Calculated properties

With DFT-PBEsol, we obtain for a neutral O vacancy defect (VO) (site 1 of 4) in HCuTlSO5 [No. 11] (cell size N_atoms = 36) a net spin magnetisation per cell of 0.001 μ_B and a maximum local spin moment of 0.000 μ_B.

With rVV10, we obtain for Bi incorporated on the Ge sublattice (BiGe) in GeS2 [No. 137] (substitution level 1/8) a net spin magnetisation per cell of 0.999 μ_B and a maximum local spin moment of 0.138 μ_B.

Calculations on the (100) surface of SrAuAs [No. 109] (8.8 Å thick layer) with DFT-r2SCAN yield a work function φ of 3.10 eV.

Calculations on a neutral B-on-C antisite (site 1 of 3) in BeB2C2 [Pmmn] (40-atom cell) with DFT-r2SCAN yield an avg. 1NN radial relaxation around the defect (+ outward, − inward) of 0.075 Å and a maximum host-atom displacement of 0.097 Å.

Calculations on a neutral Br vacancy in a sheet of RhPoBr (36-atom cell) with DFT-PBEsol yield a work function φ of 4.28 eV.

Calculations on the (010) surface of Pb3CdSnTe5 [No. 8] (6.7 Å thick layer) with DFT-HSE06 yield a valence band maximum below the vacuum level of 4.86 eV.

With v2-sregTM, we obtain for Ga incorporated on the Al sublattice (GaAl) in MnIr3Al2 [No. 123] (substitution level 1/8) a DOS within ~0.4 eV of E_F of 0.395 states/eV per atom, a net spin magnetisation per cell of 0.056 μ_B and a maximum local spin moment of 3.554 μ_B.

Calculations on a (100) film of LaAuInGa2 (about 9 Å thick ({100} on the underlying tetragonal axes), with Tl for the outermost Ga) with MS-B86bl yield a work function φ of 3.92 eV.

With r2SCAN+rVV10, we obtain for As incorporated on the P sublattice (AsP) in In5NP4 [No. 82] (substitution level 1/16) a calculated max. energy gap near E_F of 0.522 eV and a calculated electronic gap between occupied and empty levels of 0.522 eV.

Calculations on WRu6Al5 [No. 65] with DFT-PBEsol yield a compression modulus of 240 GPa.

Calculations on a free-standing 2D crystal of PbMn2Br6 [No. 12] (1L) with DFT (LDA) yield a maximum local spin moment of 4.736 μ_B.

Calculations on the (10-10) surface of ScPtNiGa [No. 186] (14.4 Å thick layer) with HSEsol yield a work function φ of 3.97 eV.

Calculations on Ni incorporated on the Ag sublattice (NiAg) (site 2 of 2) in Ag2GaBO4 [No. 82] (12.5% Ni doping) with DFT-HSE06 (remark: doubtful) yield a calculated max. energy gap near E_F of 1.010 eV.

Calculations on Zn incorporated on the Al sublattice (ZnAl) in InGaAl2P4 [No. 121] (substitution level 1/16) with DFT-PBEsol yield a substitution energy E_sub of 1.43 eV.

Calculations on the (010) surface of MgCd3S3Se [Cm] (10.3 Å film) with DFT-r2SCAN yield a surface energy per unit area of 0.48 J/m².

Calculations on ScCoTiSi2 [No. 12] with MACE-MPA-0 (machine-learned potential) (remark: without LO-TO splitting) yield a highest optical phonon frequency at Γ of 438 cm^-1.

Calculations on the (11-20) surface of Al4P3As [No. 156] (7.8 Å thick layer) with DFT-PBEsol yield a calculated E_g (direct) of 1.713 eV.

Calculations on Sr incorporated on the Mg sublattice (SrMg) in alpha-Mg2C3 (substitution level 1/16) with DFT-HSE06 yield a calculated max. energy gap near E_F of 2.268 eV and a calculated electronic gap between occupied and empty levels of 2.268 eV.

Calculations on the (10-10) surface of Y2ZrN3 [No. 164] (11.6 Å thick layer) with DFT-r2SCAN yield an average nearest-neighbour interatomic distance of 2.248 Å, a slab thickness d between the centres of the outermost atoms of 10.52 Å and a smallest interatomic separation of 2.037 Å.

Calculations on a neutral Sn-on-Te antisite (SnTe) (site 3 of 4) in Sn2GeSeTe2 [No. 156] (48 atoms per supercell, pure elements as reference) with DFT-HSE06 (remark: doubtful: it includes the strain energy of another functional's geometry) yield an energy of formation of 1.89 eV.

Calculations on a sheet of NbSe2Br2 [C2/m] (2 layers) with r2SCAN+D3(BJ)-ATM yield an E_vac − E_CBM of 4.16 eV.

With DFT-HSE06, we obtain for Sr4Ir2Cd3In [No. 8] an E_f of -0.30 eV per atom.

With DFT-HSE06, we obtain for a neutral C vacancy defect (VC) (site 4 of 4) in WMo3C2 [No. 3] (cell size N_atoms = 24) a DOS within ~0.4 eV of E_F of 0.439 states/eV per atom.

With DFT-HSE06, we obtain for a neutral Nb-on-Ru antisite (NbRu) (8-fold site) in Nb2Ru3Al [No. 123] (24 atoms per supercell, pure elements as reference) (remark: doubtful: it includes the strain energy of another functional's geometry) an energy of formation of -0.41 eV.

With DFT-HSE06, we obtain for RuPt7Al8 [No. 221] (remark: doubtful: it includes the strain energy of another functional's geometry) an energy relative to the composition-weighted average of RuAl and PtAl in their Pm-3m forms of -25.49 meV/atom.

With N12, we obtain for Sc3GeN [No. 127] a DOS within ~0.2 eV of E_F of 0.867 states/eV per atom.

Calculations on MgGeNb2O8 [No. 8] with DFT-r2SCAN yield a calculated max. energy gap near E_F of 3.624 eV and a calculated electronic gap between occupied and empty levels of 3.624 eV.

With DFT-PBEsol, we obtain for a (010)-cut slab of SrNiF4 (ca. 7 Å thick, in the ordered crystal's own setting, outermost F sites occupied by Cl) an E_vac − E_CBM of 5.75 eV.

With N12, we obtain for a neutral In vacancy (next to 12 Cu, 3 In and 1 Mg) in MgCu8In3 [P3m1] (36-atom cell) a DOS within ~0.4 eV of E_F of 0.315 states/eV per atom.

With r2SCAN+rVV10, we obtain for FePt4Ni4 [I4/mmm] an E_f of -0.20 eV per atom.

With TM, we obtain for YB6 [No. 221] a DOS within ~0.4 eV of E_F of 0.122 states/eV per atom.

With DFT-r2SCAN, we obtain for a neutral O vacancy defect (VO) (site 4 of 4) in ZnSnO3 [No. 30] (cell size N_atoms = 40) an avg. 1NN radial relaxation around the defect (+ outward, − inward) of -0.008 Å and a maximum host-atom displacement of 0.270 Å.